tetragonal intermetallic AuIn (#123) by PBE → mass per unit volume 12.07 g cm⁻³, mean distance to the closest neighbouring atom 3.033 Å, unit-cell parameter a 3.459 Å, cell parameter along the c axis 3.586 Å, average Au-site bond length (12 nearest neighbors) 3.175 Å
Si (Ia-3), +2% biaxial strain in the (001) plane, other dimensions held by SCC-DFTB (tight binding) (remark: without LO-TO splitting) → highest-frequency Γ mode without LO–TO splitting 451 cm^-1 [lab value: unstrained Si (Fd-3m): highest zone-centre phonon = 520 cm⁻¹ (Raman scattering)]